Computed values

Task: estimate the HISS result for B on Si's site near the interface of SiO2 on Si(001) (model 3) (1.8 Å into the Si from interface 1) (remark: one site in one model; shallow levels aren't counted; includes a wider rearrangement of the stack).
Answer: stable charge with the Fermi level at the VBM of Si 1 e and stable charge with the Fermi level at the CBM of Si -1 e

Q: What does PBEsol ΔSCF on r2SCAN geometries give for an O atom (bonded to 3 Hf at 2.04 to 2.13 Å; 2.0 Å from the defect's centre; 3.5 Å into the amorphous HfO2 from the electrode's outer plane) at interstitial H (1.6 Å into the amorphous HfO2 from the electrode's outer plane) in a stack of amorphous HfO2 between TiN(001) electrodes (remark: atoms' shifts narrowly missed their lab check; one small model of the interface; the stack has a lower, rebuilt form; includes a wider rearrangement of the stack; atoms move off their sites; the oxide's binding energies are probably too high)?
A: The core-level O 1s binding energy (from the Fermi level, calibrated to one measured line) is 531.06 eV.

Task: estimate the PBEsol ΔSCF on r2SCAN geometries result for a Si atom (bonded to 3 O at 1.63 to 1.66 Å and 1 Si at 2.51 Å; 1.4 Å from the defect's centre; 4.8 Å into the amorphous SiO2 from the electrode's outer plane) at an O vacancy (3.8 Å into the amorphous SiO2 from the electrode's outer plane) in a stack of amorphous SiO₂ layer between (0001)-oriented ruthenium electrodes with an additional 1.1 oxygen atoms per square nanometre (remark: atoms' shifts narrowly missed their lab check; one small model of the interface; the oxide's binding energies are probably too high).
Answer: core-level Si 2p binding energy (from the Fermi level, calibrated to one measured line) 102.38 eV

Q: What does transition-state theory with Eckart tunneling on ωB97M-V//ωB97X-D3(BJ) give for the reaction of SiI₂(OCH₃)₂ with HI to form SiI₃OCH₃ and CH₃OH in the gas phase (remark: this method missed its lab check on rates)?
A: The log10 of the reaction probability per collision (100 °C, high-pressure limit) is -17.2, the log10 of the reaction probability per collision (200 °C, high-pressure limit) is -14.5, the log10 of the reaction probability per collision (300 °C, high-pressure limit) is -12.8 and the log10 of the reaction probability per collision (400 °C, high-pressure limit) is -11.6.

Q: What does RPBE on r2SCAN geometries give for Ga diffusion via vacancies in TiSi [Pnma] (on Si's site, paired with a vacancy of Si, axes b < c < a) (remark: not checked against measurements)?
A: The solute-vacancy binding energy (positive if they attract) is -0.02 eV.

Task: estimate the transition-state theory on HSE06//r2SCAN+rVV10 with r2SCAN+rVV10's prefactor result for the C monomer on monolayer WS₂ (remark: the same calculation in r2SCAN+rVV10 missed its lab check on barriers; assumes that the spin changes freely along the path).
Answer: rate per path of hopping in the easiest direction (25 °C) 0.12 s⁻¹, rate per path of hopping in the easiest direction (100 °C) 57 s⁻¹, rate per path of hopping in the easiest direction (250 °C) 65000 s⁻¹ and rate per path of hopping in the easiest direction (400 °C) 3.2e+06 s⁻¹

Q: What does harmonic transition-state theory on optB88-vdW//rev-vdW-DF2 give for the reaction Al(CH3)3* → Al(CH3)2* + CH3* on Mo(110) precovered with 5.3 I per nm² (1.12 nm² cell) (remark: the same calculation in rev-vdW-DF2 missed its lab check on clean surfaces' barriers; getting through the layer probably has a higher barrier; DFT didn't follow the whole path; may be too fast, as any rise to the separated fragments isn't counted)?
A: The log10 of the forward rate constant in s⁻¹ (200 °C) is 6.2, the log10 of the forward rate constant in s⁻¹ (300 °C) is 6.7, the log10 of the forward rate constant in s⁻¹ (400 °C) is 7.1 and the log10 of the reaction probability per collision from the gas (300 °C, if the layer doesn't block it) is -5.1.

Q: What does binary-encounter-Bethe (BEB) theory on Hartree-Fock orbitals with an ωB97M-V threshold give for gaseous Hf(iPr)(NMe2)3 (name: tris(dimethylamido)(isopropyl)hafnium) (remark: not checked against measurements)?
A: The electron-impact ionization rate coefficient (Maxwellian electrons, kT = 2 eV) is 1.2e-15 m³/s, the electron-impact ionization rate coefficient (Maxwellian electrons, kT = 3 eV) is 7.9e-15 m³/s, the electron-impact ionization rate coefficient (Maxwellian electrons, kT = 5 eV) is 4.8e-14 m³/s and the electron-impact ionization rate coefficient (Maxwellian electrons, kT = 10 eV) is 2.4e-13 m³/s.

Q: What does PBEsol ΔSCF on r2SCAN+rVV10 geometries give for a Si atom (bonded to 2 H and 2 Cl, and to O of the surface) of intact adsorbed SiH2Cl2 on MgO with a hydroxylated (111) face carrying bridging OH at an areal density of 13.1 nm⁻² (coverage 1.09 per nm²) (remark: its lab check passed, but had no case like this; at best metastable, as a reacted form is lower; a bond of the surface opens)?
A: The core-level Si 2p3/2 binding energy (from the vacuum level of the adsorbate-free surface, calibrated to one measured line) is 104.79 eV.

Task: estimate the rev-vdW-DF2 result for the reaction Ir(C2H4)2(acac)* → Ir(CH3C(O)CC(CH3)O)(C2H4)2* + H* on Ir(111) precovered with 11.2 Al per nm² (1.61 nm² cell, acac: acetylacetonate) (remark: the barrier may be too high, as the path starts above the reactants' lowest state; the surface itself rearranges; the search may have missed a lower arrangement of the layer).
Answer: C-H distance in the transition state (breaking bond) 1.72 Å, magnitude of the transition state's imaginary frequency (rigid slab) 809 cm-1, net Bader charge on the adsorbate in the transition state -4.41 e and zero-point correction to the forward barrier -0.21 eV

Task: estimate the rev-vdW-DF2//r2SCAN+rVV10 result for the reaction 1/2 H2(g) → H(surface) on H adsorbed on clean cubic TaN(100), coverage 7.8 nm⁻² (0.77 nm² cell) (remark: not checked against measurements; a rebuilt layer, which a real surface needn't reach; r2SCAN+rVV10's magnetism here may be an artefact; the starting surface has a lower form).
Answer: mean reaction energy (from 5.2 per nm² up to this coverage) -0.16 eV

Task: estimate the BEEF-vdW on rev-vdW-DF2 geometries result for an ordered monolayer of the thiol C12H23F3S (R-SH → RS* + H*, R = 12,12,12-trifluorododecyl, H* on a surface anion) on clean monoclinic ZrO₂(1̄11) (remark: this kind of calculation missed its lab check; at one density or more, protons moved, so the layer isn't quite the equation's product).
Answer: packing density with the lowest energy per molecule (out of 2.25 and 4.51) 2.25 molecules/nm²

Task: estimate the DFT-HSE06 result for oxygen vacancy near the HfO₂/GaN(0001) interface (3.9 Å into the amorphous HfO2 from interface 2, the N face, (000-1), of GaN against HfO2, at a site bonded to 4 Hf) (remark: one site in one model; one charge is only metastable; the defect moves or rebonds away from this site; a lower structure may be missing; this method missed its lab check; includes rebonding).
Answer: vertical level above valence band of GaN (charge +1 to +2) 1.26 eV and mass-weighted displacement ΔQ between the charge states (+2/+1) 12.2 amu^½ Å

Q: What does a mean-field microkinetic model on r2SCAN+rVV10//rev-vdW-DF2 (worse than guessing on published processes) give for a thermal MoF₆/Si₂Cl₆/H₂ ALD process for MoSi₂ on the Si-terminated (101̄1) face of hexagonal MoSi₂ (doses: 10 Pa for 2 s then 100 Pa for 10 s then 100 Pa for 10 s, with 5 s purges) (remark: this model missed its lab check; saturation is unsure, as dense layers rebuild the surface; no growth of MoSi2; that may be false, as this functional puts deposition too far uphill)?
A: The net Mo growth per cycle (100 °C) is 0.00 atoms/nm², the net Si growth per cycle (100 °C) is -0.0092 atoms/nm², the net Mo growth per cycle (200 °C) is 0.00 atoms/nm², the net Si growth per cycle (200 °C) is 0.00 atoms/nm², the net Mo growth per cycle (400 °C) is 0.14 atoms/nm² and the net Si growth per cycle (400 °C) is 0.00 atoms/nm².

Q: What does RPBE//r2SCAN+rVV10 give for the etch step *Ta + *Br → TaBr(g) (the Ta is an adatom, and takes Br from the terrace) on Ta(110) with 0.8×10¹⁴ Br/cm² on its terrace (1.23 nm² cell) (remark: not checked against measurements; a higher saddle may lie on the way; its electronic state is in doubt)?
A: The activation barrier is 0.41 eV.

Task: estimate the HISS result for Be on Ga's site next to a vacancy of As in zinc-blende GaAs [F-43m] (net spin 1 μB at charge -1 and 0 μB at charge -2) (remark: one charge is never the lowest (negative U); the pair isn't bound at some charges; one vibration describes it poorly; such barriers missed their lab check, and real ones can be far lower).
Answer: classical capture barrier from the configuration-coordinate curves (electron capture at charge -1) 0.07 eV and Marcus capture barrier (electron capture at charge -1) 0.02 eV

Task: estimate the HSE06 ΔSCF on r2SCAN+rVV10 geometries result for an O atom (in a molecule with no bond to the surface; bonded to C; one of 6 alike) of intact adsorbed dicobalt hexacarbonyl tert-butylacetylene on hydroxylated α-Al2O3(0001), with 15.3 bridging OH per nm² (coverage 0.73 per nm²) (remark: not checked against measurements; less sure, as electrons probably drifted into a level that the hole pulls down).
Answer: core-level O 1s binding-energy shift (relative to O bonded to C in gaseous CCTBA) -0.91 eV

Task: estimate the DFT-r2SCAN result for a Zn atom (bonded to 4 O and 1 H; to 4 O without the defect; 1.89 Å from the defect) at interstitial H (charge -1; as H on metal; nearest metals Ga at 1.6 Å, Zn at 1.9 Å, Zn at 3.1 Å, In at 3.2 Å and In at 3.3 Å) in amorphous In-Ga-Zn-O (In:Ga:Zn = 2:1:3) (remark: such values missed their lab check; a learned potential made the glass; usually not the lowest form at this charge; includes a lasting rearrangement of the glass).
Answer: quadrupole coupling C_Q of ⁶⁷Zn 13.1 MHz and field-gradient asymmetry η 0.33

Q: What does rev-vdW-DF2 give for CH3CHOH adsorbed on Ru(0001) precovered with 2.9 CH2CHCH2 per nm² (1.02 nm² cell)?
A: The net Bader charge on the adsorbate is -0.32 e, the work function change on adsorption is -0.14 eV and the highest harmonic wavenumber of the adsorbate is 3385 cm-1.

Task: estimate the r2SCAN+rVV10//rev-vdW-DF2 result for Ni(CO)₄ on Ni/Si-terminated NiSi(111) with 6.9 preadsorbed CO per nm² (1.16 nm² cell) (remark: the same calculation in rev-vdW-DF2 missed its lab check on clean surfaces; the surface itself rearranges).
Answer: adsorption energy (negative if bound) -0.52 eV

Task: estimate the r2SCAN+rVV10 result for an otherwise bare GaP(110) slab with adsorbed acetic acid (coverage 0.80 per nm², intact).
Answer: deformation energy of the surface 0.16 eV, deformation energy of the adsorbate 0.13 eV, interaction energy of the deformed adsorbate and surface -1.49 eV and nonlocal dispersion term of the adsorption energy -0.24 eV

Task: estimate the r2SCAN+rVV10 result for a Pca2_1 Hf₀.₅Zr₀.₅O₂(111) ferroelectric capacitor with Pt(111) electrodes under short-circuit boundary conditions (6 cation planes thick, ordered alloy, fcc Pt strained to fit the film, abrupt single-domain model, polarization counted from cubic fluorite, with 1/2 O added for each outermost cation at its top interface, polarized toward the top interface, planes counted from the interface that the polarization points away from) (remark: not checked against measurements; an electrode reconstructed; the film became distorted at an interface).
Answer: density of states at the Fermi level in cation plane 1 0.026 per eV per cation, density of states at the Fermi level in cation plane 2 0.0017 per eV per cation, density of states at the Fermi level in cation plane 3 9.1e-05 per eV per cation, density of states at the Fermi level in cation plane 4 0.00013 per eV per cation, density of states at the Fermi level in cation plane 5 0.0022 per eV per cation and density of states at the Fermi level in cation plane 6 0.025 per eV per cation

Task: estimate the r2SCAN ΔSCF on r2SCAN+rVV10 geometries result for a C atom (bonded to H and 2 C) of intact adsorbed acetylacetone (enol) on bare Si₀.₅Ge₀.₅(100) in the p(2×2) buckled-dimer reconstruction (coverage 0.82 per nm²) (remark: one random arrangement of the alloy).
Answer: core-level C 1s binding energy (from the vacuum level of the adsorbate-free surface, calibrated to one measured line) 288.94 eV

Q: What does DFT-r2SCAN give for an O atom (neighbours Ga at 1.98 Å (which has 4 O), Ga at 2.16 Å (6 O), In at 2.19 Å (6 O), In at 2.24 Å (5 O); 2.29 Å from the defect) at an O vacancy holding one H (charge +1; as H on metal; the missing O was bonded to 1 In and 2 Ga; nearest metals Ga at 1.8 Å, Ga at 2.0 Å, In at 2.6 Å, In at 3.3 Å and In at 3.3 Å) in amorphous oxide of In and Ga in the atomic ratio 2:1 (remark: such values missed their lab check; a learned potential made the glass)?
A: The quadrupole coupling C_Q of ¹⁷O is 1.48 MHz and the field-gradient asymmetry η is 0.65.